DFT results

Crystal  Space group  Functional  Unscreened plasma frequency along a [eV]  Plasma frequency along the b axis [eV]  ωp (E ∥ c) [eV]  Maximum plasma frequency over all directions [eV]
Nb4As3  Cmcm  r²SCAN+rVV10  2.49  2.30  2.63  2.63
Y2Ir2Sn  C2/c  r²SCAN+rVV10  2.26  2.60  2.86  2.91
Cs2HgAlBr6  Fm-3m  r²SCAN+rVV10  2.06  2.06  2.06  2.06
Ni2RhS4  Imma  r²SCAN+rVV10  2.32  3.12  2.41  3.12
Rh2In2Sn  P-3m1  r²SCAN+rVV10  5.81  5.81  4.49  5.81
PdAgTl  P63/mmc  r²SCAN+rVV10  7.58  7.58  7.12  7.58
Bi2Ge3S6  R3m  r²SCAN+rVV10  1.60  1.60  0.57  1.60
NaNi3S3  P63/m  r²SCAN+rVV10  0.66  0.66  4.39  4.39